Calculated properties

an estimate of the branch point (r2SCAN) run on CdGeIn2N4 (I-42m) finished: charge neutrality level above the VBM = 1.44 eV
r2SCAN+rVV10 with HSE06 band edges run on Ag2BaGeS4 (110) [I-42m] with a Ga (111) [Cmce] overlayer (remark: this method failed a lab check: a barrier's change between two metals on one substrate) finished: n-type SBH = 0.906 eV, p-type SBH = 0.720 eV
r2SCAN+rVV10 run on TiO2 (100) (rutile structure) covered by TiN (001) finished: separation between the metal and substrate slabs = 2.06 Å
r2SCAN+rVV10 run on Sr2NI (0001) [R-3m] with a TaSi2 (0001) [P6422] overlayer (remark: this method failed a lab check: work of separation) finished: work of separation per unit area = 0.526 J m-2
r2SCAN+rVV10 run on Fm-3m NaCl(110) on Fdd2 Sr3As4(110), fit 3 finished: work of separation per unit area = 0.651 J m-2, shortest interfacial contact distance = 2.64 Å, interface dipole Δ = -0.723 eV
r2SCAN+rVV10 with HSE06 band edges run on monolayer PtSe2 on a ZrTe2 electrode (remark: this method failed a lab check: a barrier's change between two contacts, against spectra) finished: n-type SBH = 0.904 eV, p-type SBH = 0.837 eV
r2SCAN+rVV10 run on P63/mmc Be(0001) on F-43m GaAs(111)A, fit 3 (remark: this method failed a lab check: work of separation) finished: work of separation per unit area = 1.29 J m-2
r2SCAN+rVV10 run on P4/nmm PrOI(001) on R-3c Al2O3(0001) finished: work of separation per unit area = 0.362 J m-2, shortest interfacial contact distance = 2.89 Å, interface dipole Δ = -0.845 eV
r2SCAN+rVV10 with HSE06 band edges run on GeTe (110) [Fm-3m] grown on Sr2SnS4 (100) [Ama2] finished: VBO (GeTe − Sr2SnS4) = 2.41 eV, CBO (GeTe − Sr2SnS4) = -0.897 eV
r2SCAN+rVV10 run on NdHg (110) [Pm-3m] with a Mg (0001) [P63/mmc] overlayer finished: work of separation per unit area = 1.45 J m-2, shortest interfacial contact distance = 2.82 Å, contact potential difference = 0.369 eV
TASK run on zinc indium tin oxide (ZnIn2SnO6) (R3) finished: computed bandgap energy = 2.81 eV
r2SCAN+rVV10 run on Lu2Si2O7 (110) [C2/m] with a Bi2O3 (11-1) [P21/c] overlayer finished: work of separation per unit area = 0.825 J m-2, shortest interfacial contact distance = 2.21 Å, interface dipole Δ = -1.30 eV